Compound	Space group	lab value	Theory	Remark	net magnetization [Bohr magnetons per atom]
PtSbAs	Pnma	-	r²SCAN	-	0.0
Mo2Tc2C3	P63/mmc	-	GGA-PBEsol	-	0.0
La1 S6 Sb3	#11	-	r2SCAN+rVV10	-	0.0
V3WRe4OsAl	I4/mmm	-	r²SCAN	-	0.0
actinium(III) sulfide	#62	-	HSE06	-	0.0
mercury(II) molybdate	#88	-	r2SCAN+U	-	0.0
O25 Si6 Sr4 Y6	#174	-	r²SCAN	-	0.0
C2 N7 Ta9	#166	-	r²SCAN	-	0.0
Ca3 Ga8 Mg1 O16	#6	-	r²SCAN	-	0.0
Sc23Ga7Sn2O48	P1	-	HSE06	-	0.0
Ni3 Si2	#166	-	r²SCAN	-	0.0
Dy2 Ge6 Ni1	#64	-	r²SCAN	4f moments left out	0.0
Br2 C12 Pr1	#71	-	r2SCAN+rVV10	4f moments left out	0.0
iron palladium	#10	FePd (disordered fcc, Fm-3m): saturation moment per atom = 1.5 μB (298 K, atomically disordered)	r²SCAN	-	1.7
Mg1 N5 Sc1 Ti2 Zr1	#160	-	r²SCAN	-	0.0
As2 Cs1 Pd4	#166	-	r²SCAN	-	0.0